Simulation summary

Nb5Te4 in I4/m, No. 87, (101) facet, slab thickness = 3.4 Å | DFT (LDA) (remark: doubtful: it includes the strain energy of another functional's geometry) | surface formation energy 1.36 J/m2
Al2Ru3Ti in Cmmm, No. 65 | DFT-r2SCAN | enthalpy of formation -0.80 eV per atom
TiVMn2S8 in P-1 | BEEF-vdW | magnetization M 0.58 μB per atom
D024 Pt3Ti in P63/mmc, No. 194, Sc_Pt (site 1 of 2), 1-in-24 replacement | DFT-r2SCAN | length of lattice vector a 5.559 Å | cell parameter along the c axis 9.110 Å | average distance from the dopant site to its 12 nearest neighbors 2.807 Å | lattice volume change on a per-atom basis 0.941 %